According to HSE06, ordered In0.5Al0.25Ga0.25As0.5Sb0.5 (space group Pm) has a formation energy of -0.3 eV per atom.
At the N12-SX level, ordered Hg0.8Cd0.2Se0.4Te0.6 (space group Imm2) shows a calculated band gap of 0.0 eV.